Simulation summary

With HSE06, we obtain for orthorhombic PdPt₄Ag₃ in Amm2, #38 (remark: doubtful: it includes the strain energy of another functional's geometry) a Pt₅Ag₃–Pd₅Ag₃ mixing energy (Amm2 endmembers as reference) of -5.646 meV/atom.